Relaxed structures from a DFT study of interstitial H next to interstitial H in GeO2 (P3121)

They can include metastable forms, forms that only their symmetry keeps from distorting, and reference structures, such as a clean host or a free molecule. Many lattices were held, and may come from another functional. Learned potentials proposed many of the starting structures, and made any amorphous part.

A supercell with the defect (42 Ge, 2 H and 84 O atoms, charge +1, net moment 1 μB), relaxed in HSE06:
128
Lattice="-2.4936 4.3191 -11.3491 12.4682 -4.3191 0 -9.9746 -8.6383 0" pbc="T T T"
Ge -3.623 -6.241 -11.342
Ge 3.856 -1.949 -11.26
Ge -1.192 -1.843 -11.255
Ge -3.672 2.394 -11.344
O -9.259 -4.71 -10.877
O 0.682 -4.698 -10.883
O 3.159 -0.431 -10.878
O 8.179 -0.376 -10.857
O -4.219 -4.689 -10.842
O -6.758 -0.397 -10.832
O -1.909 -0.34 -10.799
O -3.767 -7.291 -9.957
O 1.265 -7.289 -9.962
O -6.28 -3.018 -9.999
O 1.211 1.334 -9.995
O -1.28 -2.959 -9.918
O 3.742 -3.022 -9.913
O -3.887 1.369 -9.948
Ge -10.21 -4.317 -9.473
Ge -5.226 -4.297 -9.474
Ge -0.254 -4.282 -9.456
Ge 2.204 0.016 -9.471
Ge 7.23 0.036 -9.451
Ge 4.786 -4.327 -9.405
Ge -2.891 0.05 -9.419
O -6.222 -5.63 -8.977
O -1.227 -5.622 -8.938
O 3.744 -5.624 -8.926
O -3.869 -1.291 -8.915
O 1.217 -1.297 -8.92
O 6.191 -1.263 -8.935
O -1.27 3.033 -8.938
O 3.285 0.391 -8.158
O -1.718 -8.219 -8.098
O -9.168 -3.929 -8.135
O -4.247 -3.902 -8.088
O 0.791 -3.911 -8.113
O 5.785 -3.887 -8.059
O -1.875 0.432 -8.064
Ge -6.051 -6.72 -7.633
Ge -1.085 -6.69 -7.565
Ge 3.89 -6.717 -7.575
Ge -3.635 -2.365 -7.559
Ge 1.386 -2.375 -7.558
Ge 6.362 -2.323 -7.558
Ge -1.151 1.931 -7.592
O 0.493 1.524 -7.167
O -4.427 -6.961 -7.074
O -6.932 -2.598 -7.06
O -1.983 -2.59 -7.074
O 8.009 -2.547 -7.059
O 0.54 -6.968 -7.014
O 3.027 -2.607 -7.038
O -6.953 -6.118 -6.264
O 0.548 -10.367 -6.181
O 3.048 -6.09 -6.185
O -1.947 -6.037 -6.197
O 0.524 -1.76 -6.176
O -4.454 -1.732 -6.156
O 5.506 -1.695 -6.177
Ge -8.601 -6.426 -5.84
Ge -3.585 -6.305 -5.697
Ge 1.414 -6.319 -5.651
Ge 6.36 -6.253 -5.675
Ge -1.127 -1.979 -5.684
Ge 3.87 -1.96 -5.656
Ge 8.87 -1.943 -5.672
O 3.122 -9.216 -5.459
O -4.233 -4.767 -5.198
O -1.719 -0.436 -5.15
O -1.693 -9.039 -5.129
O 0.802 -4.788 -5.12
O 5.743 -4.722 -5.148
O 3.226 -0.428 -5.141
O -8.748 -7.333 -4.356
O 1.37 -7.4 -4.267
O -3.738 -7.338 -4.303
O -1.276 -3.073 -4.334
O -6.252 -3.025 -4.314
O 3.735 -3.02 -4.279
O 8.707 -3.035 -4.323
Ge 2.26 -8.862 -4.005
Ge -2.711 -8.639 -3.77
Ge -5.2 -4.319 -3.839
Ge -0.232 -4.348 -3.787
Ge 4.768 -4.317 -3.759
Ge 9.723 -4.344 -3.808
Ge 2.217 -0.01 -3.786
O 1.188 -9.995 -3.271
O -1.233 -5.669 -3.271
O 8.693 -5.654 -3.308
O -6.333 -5.533 -3.267
O 6.231 -1.304 -3.269
H 4.478 -8.933 -3.188
O 3.804 -5.656 -3.226
O 1.178 -1.285 -3.245
O 3.612 -8.622 -2.84
O -6.791 -8.174 -2.41
O -1.74 -8.232 -2.379
O 10.684 -3.951 -2.405
O -4.271 -3.924 -2.42
O 0.73 -3.905 -2.403
O 5.768 -3.912 -2.393
Ge 1.329 -11.058 -1.886
Ge -1.116 -6.694 -1.867
Ge 3.476 -6.675 -1.852
Ge -6.166 -6.643 -1.909
Ge -3.639 -2.38 -1.929
Ge 1.327 -2.361 -1.878
Ge 6.364 -2.361 -1.889
O 2.972 -11.287 -1.361
O -4.54 -6.875 -1.375
O -2.022 -2.604 -1.364
O 2.98 -2.575 -1.394
O 7.999 -2.593 -1.359
O 0.519 -6.885 -1.299
O 5.275 -7.135 -1.14
H 5.273 -8.093 -0.925
O 7.896 -6.029 -0.611
O -7.074 -5.847 -0.626
O 0.512 -10.351 -0.525
O -4.485 -10.339 -0.533
O -2.014 -6.015 -0.535
O 0.47 -1.722 -0.5
O 2.933 -5.766 -0.405
Ge 3.8 -10.576 -0.004
Ge -3.645 -6.256 -0.008
Ge 3.846 -1.931 -0.029
